bare TiSi₂ (001) substrate (C54 phase), Cl atom (bonded to Si; Cl-Si 2.09 Å) of intact adsorbed Si2Cl6, surface coverage 0.64 nm⁻² by r2SCAN+rVV10 (remark: the thin slab distorts; the surface is metastable, as it has a lower form; partly dissociated, with a bond stretched by over 18%; at best metastable, as a reacted form is lower; a bond of the surface opens) → vertical distance above the highest heavy atom of the adsorbate-free surface 4.0 Å
(101) surface of α-cristobalite SiO₂ with a single-silanol density of 4.9 nm⁻², Hf atom (in C7H12HfNO2; bonded to 2 O, N and 5 C, and to O of the surface) of the adsorbed product of the step O-Hf(C5H5)(NMe2)2* + H2O2 → O-Hf(C5H5)(NMe2)(OOH)* + HNMe2 (earlier: HfCp(NMe2)3 binds at O-H and loses NMe2 as HNMe2), surface coverage 0.61 nm⁻² by r2SCAN+rVV10 (remark: the product may have lower forms) → vertical distance above the highest heavy atom of the adsorbate-free surface 1.6 Å
clean RuAl(110), Ta atom (in C8H24N4Ta; bonded to 4 N, and to 2 Ru and 2 Al of the surface) of reacted Ta(NMe2)5 (split into C8H24N4Ta (on Al and Ru), C2H5N (on Al and Ru) and H (on Ru)), surface coverage 1.00 nm⁻² by r2SCAN+rVV10 (remark: other products may be lower) → vertical distance above the highest heavy atom of the adsorbate-free surface 2.5 Å
bare α-Al₂O₃ (0001) substrate, F atom (bonded to Si, and to Al of the surface; F-Si 1.89 Å, F-surface Al 1.76 Å) of intact adsorbed SiF4, surface coverage 0.73 nm⁻² by r2SCAN+rVV10 (remark: partly dissociated, with a bond stretched by over 18%; a bond of the surface opens) → vertical distance above the highest heavy atom of the adsorbate-free surface 2.2 Å
Mo(110) with one threefold-site O atom per two top-layer Mo atoms (2×1 periodicity), Cl atom (in AlCl2; bonded to Al; Cl-Al 2.12 Å) of reacted AlCl3 (split into AlCl2 (on O) and Cl (on Mo)), surface coverage 0.89 nm⁻² by r2SCAN+rVV10 (remark: other products may be lower) → vertical distance above the highest heavy atom of the adsorbate-free surface 2.0 Å
clean monoclinic ZrO₂(1̄11) slab, Mo atom (bonded to 2 O and 2 Cl, and to 2 O of the surface) of intact adsorbed MoO2Cl2, surface coverage 0.75 nm⁻² by r2SCAN+rVV10 (remark: at best metastable, as a reacted form is lower) → vertical distance above the highest heavy atom of the adsorbate-free surface 1.3 Å
clean NiAl(110), Cl atom (in Cl3MoO; bonded to Mo, and to Al of the surface; Cl-Mo 2.52 Å, Cl-surface Al 2.44 Å) of reacted MoOCl4 (split into Cl3MoO (on Al and Ni) and Cl (on Al and Ni)), surface coverage 1.08 nm⁻² by r2SCAN+rVV10 (remark: other products may be lower) → vertical distance above the highest heavy atom of the adsorbate-free surface 2.6 Å
hydroxylated monoclinic HfO2(-111), with 2.3 terminal OH and 2.3 bridging OH per nm², F atom (in F5W; bonded to W; F-W 1.85 Å) of the adsorbed product of the step O-H* + WF6 → O-WF5* + HF, coverage 0.76 per nm² by r2SCAN+rVV10 (remark: the product may have lower forms) → vertical distance above the highest heavy atom of the adsorbate-free surface 2.2 Å
Ir(111)-(2×2) with 0.25 ML of O in fcc sites, O atom (in C4O4W; bonded to C; O-C 1.15 Å; one of 3 alike) of reacted W(CO)6 (split into C4O4W (on Ir and O) and 2 × CO (on Ir)), surface coverage 0.98 nm⁻² by r2SCAN+rVV10 (remark: other products may be lower) → vertical distance above the highest heavy atom of the adsorbate-free surface 2.8 Å
pristine CoSi₂(111) terminated by a complete Si–Co–Si triple layer, Cl atom (bonded to Ti; Cl-Ti 2.22 Å) of intact adsorbed TiCl4, surface coverage 0.91 nm⁻² by r2SCAN+rVV10 (remark: at best metastable, as a reacted form is lower) → vertical distance above the highest heavy atom of the adsorbate-free surface 3.1 Å
bare Rh(111), F atom (in F5Mo; bonded to Mo, and to Rh of the surface; F-Mo 2.04 Å, F-surface Rh 2.23 Å; one of 2 alike) of the adsorbed product of the step MoF6 → MoF5* + F*, coverage 1.01 per nm² by r2SCAN+rVV10 (remark: the product may have lower forms) → vertical distance above the highest heavy atom of the adsorbate-free surface 2.2 Å
chlorine-passivated Si(100)-2×1 surface with a single Cl on every dimer atom, F atom (bonded to Si of the surface; F-surface Si 1.64 Å) of reacted F2 (split into 2 × F (on Si)), surface coverage 0.85 nm⁻² by r2SCAN+rVV10 (remark: other products may be lower) → vertical distance above the highest heavy atom of the adsorbate-free surface -2.1 Å